Simulation summary

Compound  Symmetry  Case  Method  E_surf [J/m2]
SrS2  C2/c  (010) surface, 9.0 Å film  MACE-MPA-0 (machine-learned potential)  0.71
BiSb3Te6  Imm2  (100) surface, 4.3 Å film  r2SCAN  0.13